{"formula": "orthorhombic Sc4AlInN6", "sg": "Pmmn, No. 59", "case": "m/n superlattice, m = 2, n = 2", "xc": "DFT-LDA", "mean electron effective mass [electron masses]": 0.37}
{"formula": "orthorhombic SnGeSTe", "sg": "Pmc2_1, No. 26", "xc": "r2SCAN meta-GGA", "mean electron effective mass [electron masses]": 0.39}